Simulation summary

When Rb₂Sb₂SSe₃ (P1, no. 1) is calculated with DFT (r2SCAN), the ΔEf is -0.8 eV per atom.
We ran vdW-DF2 on CuAg₂In₂ (P-3m1, no. 164) (remark: doubtful: it includes the strain energy of another functional's geometry) and found that its ΔEf is 0.3 eV per atom.
When CoN (F-43m) (+1% biaxial strain in the (110) plane) is calculated with DFT (PBEsol), the electronic DOS in a window of about ±0.2 eV centered on the Fermi energy is 0.723 states/eV per atom, the avg. Fermi velocity vF is 4.941 10⁵ m/s, the strain energy is 1.416 meV per atom and the mean biaxial stress (tension positive) is 2.800 GPa.
We ran SevenNet-l3i5 (machine-learned potential) on HfV₂TiN₂ (Pm, no. 6) (remark: doubtful: it relaxed to a cell whose proportions differ from the given one's by over 8%) and found that its bulk modulus is 222 GPa.
When TiCoPtZn (F-43m, no. 216) (on the lattice of TiCoNiZn) is calculated with DFT (PBEsol), the magnetization M is 0.2 μ_B/atom.
When MoAsO5 (C2/c) (at 4 GPa) is calculated with DFT (PBEsol), the electronic DOS in a window of about ±0.4 eV centered on the Fermi energy is 0.358 states/eV per atom, the spin polarization near the Fermi level is 46.22 % and the maximum site-projected spin moment is 0.781 Bohr magnetons.
When C28H12F4N4O2S2 (P-1) (at 4 GPa) is calculated with HSE06+D3(BJ), the calculated energy gap is 0.8 eV.
We ran Hartree-Fock on CaBi2HfO6 (P-6m2) and found that its calculated energy gap is 7.9 eV.